Task: estimate the DFT (PBEsol) result for neutral Vac_V (site 2 of 7) in V15Co in Cmmm, no. 65 (supercell of 32 atoms).
Answer: density of electronic states g(E) within roughly 0.4 eV on either side of the Fermi level 1.456 states/eV per atom

Q: What does DFT-LDA give for MgCo6Zn6 in C2/m, no. 12?
A: The density of electronic states g(E) within roughly 0.4 eV on either side of the Fermi level is 0.899 states/eV per atom, the spin polarization P close to the Fermi level is -55.09 % and the largest local spin magnetic moment μ_spin is 1.265 μ_B.

Q: What does HSE12s give for a neutral Cu vacancy (site 1 of 4) in Cu9ZnGa2 in P4/mmm (48-atom cell)?
A: The density of electronic states g(E) within roughly 0.4 eV on either side of the Fermi level is 0.209 states/eV per atom.

Q: What does TM give for neutral H_i in IrZnGa4 in I4/mcm, no. 140 (supercell of 24 atoms)?
A: The density of electronic states g(E) within roughly 0.4 eV on either side of the Fermi level is 0.365 states/eV per atom.